Simulation summary

Task: estimate the r2SCAN meta-GGA result for a Ga atom (bonded to 4 O; 3.44 Å from the defect) at an O vacancy (charge 0; the missing O was bonded to 1 Ga and 3 Zn; nearest metals Ga at 1.6 Å, Zn at 1.8 Å, Zn at 1.8 Å, Zn at 3.1 Å and Ga at 3.4 Å) in amorphous InGaZnO4 (cooled at 3 K/ps) (remark: not checked against measurements; a learned potential made the glass; with the core hole its sign may differ).
Answer: Ga 1s XPS binding energy shift (initial-state approximation) referenced to the mean of all Ga sites in the defect-free film 0.16 eV and Ga 1s binding energy shift in the initial-state approximation, relative to the same atom without the defect 0.02 eV